{"formula": "a-Si₃N₄ (F: 4.3 nm⁻², NH: 4.3 nm⁻²)", "case": "reaction Mo(CO)6 → MoC6O6* (in which the surface's Si-N bond parts), A = 1.16 nm² per cell", "xc": "r2SCAN+rVV10", "remark": "its edge-sharing tetrahedra may be unusually reactive; one patch of a glass that a learned potential made; the slab has a lower form", "O–Si bond length of the newly formed bond in the product [Å]": 1.66, "C–N bond length of the newly formed bond in the product [Å]": 1.34}